When a 2D sheet of GeBi2Te4 in R3m (number of layers: 1) is calculated with rev-vdW-DF2 (remark: doubtful), the electron affinity is 5.04 eV.

When the (111) facet of gray tin (Sn) (H-terminated 15.1 Å slab) is calculated with revPBE+D3(BJ), the electron affinity is 4.45 eV.

We ran PBEsol on the (10-10) facet of Cd3Hg3S3TeSe2 in P31m (film thickness 6.4 Å) and found that its electron affinity is 4.24 eV.

When the (0001) facet of InCu3O2 in R-3m (film thickness 13.1 Å) is calculated with PBE, the electron affinity is 3.88 eV.

When the (110) facet of Ca3BN3 in P4/mmm (film thickness 12.6 Å) is calculated with optB88-vdW, the electron affinity is 1.77 eV.

When the (100) facet of GeSiN2O in P21 (film thickness 19.2 Å) is calculated with PBEsol, the electron affinity is 3.76 eV.

We ran PBEsol on the (11-20) facet of Cd2PI in R3m (film thickness 8.7 Å) and found that its electron affinity is 3.95 eV.

When the (11-20) facet of PbSnSe2 in R-3m (film thickness 4.3 Å) is calculated with PBE, the electron affinity is 3.23 eV.

When the (11-20) facet of InBP2 in R3m (film thickness 7.4 Å) is calculated with PBE, the electron affinity is 4.40 eV.

We ran r2SCAN on the (001) surface of Ag2CO3 in P21/m (4.9 Å film) and found that its electron affinity is 4.12 eV.

When the (11-20) surface of SnGe4SeTe4 in R3m (8.4 Å film) is calculated with LDA, the electron affinity is 4.25 eV.

We ran PBE on the (100) facet of ordered In0.8Ga0.2Sb in I-4m2 (film thickness 9.3 Å) and found that its electron affinity is 4.03 eV.